## zinc-blende GaP (space group F-43m, cubic), Pd substitutional on Ga, μ_tot(q = -1) = 2 μB, μ_tot(q = -2) = 1 μB
DFT-HSE06 results
remark: the spin is unsure; such values missed their lab check
ΔE_rel at q = -1, initial geometry q = -2: 0.18 eV
Huang–Rhys factor in charge state -1, starting from the geometry of charge state -2: 11
effective harmonic phonon energy of the q = -1 potential energy curve in the -1/-2 configuration coordinate diagram: 15 meV
ΔE_rel at q = -2, initial geometry q = -1: 0.17 eV
Huang–Rhys factor in charge state -2, starting from the geometry of charge state -1: 10
effective harmonic phonon energy of the q = -2 potential energy curve in the -1/-2 configuration coordinate diagram: 15 meV